Hg3S2Se (Cc), (010) surface, 12.7 Å film by SevenNet-l3i5 (machine-learned potential) → surface energy per unit area 0.1 J m⁻²
HfZr4C5 (I4/mmm), (110) surface, 7.0 Å film by r2SCAN → surface energy per unit area 1.8 J m⁻²
Fe5PtPdNi3 (Amm2, orthorhombic), (010) surface plane, 5.4 Å film by HSE06 (remark: doubtful: it includes the strain energy of another functional's geometry) → surface energy per unit area 2.0 J m⁻²
Hf3ZrC2N2 (R3m, rhombohedral), (11-20) surface plane, 8.1 Å film by PBEsol → surface energy per unit area 3.4 J m⁻²
ScRu2Ga2 (P4/mbm, tetragonal), (100) surface plane, 14.1 Å film by HSE06 (remark: doubtful: it includes the strain energy of another functional's geometry) → surface energy per unit area 2.1 J m⁻²
CaRuCoAs2 (I-4m2), (100) surface, 5.9 Å film by HSE06 (remark: doubtful: it includes the strain energy of another functional's geometry) → surface energy per unit area 1.5 J m⁻²
orthorhombic iridium monosilicide, (010) surface plane, 9.7 Å film by vdW-DF3-opt1 (remark: doubtful: it includes the strain energy of another functional's geometry) → surface energy per unit area 2.2 J m⁻²
RuCo3 (P-6m2, hexagonal), (11-20) surface plane, 5.1 Å film by optPBE-vdW (remark: doubtful: it includes the strain energy of another functional's geometry) → surface energy per unit area 2.7 J m⁻²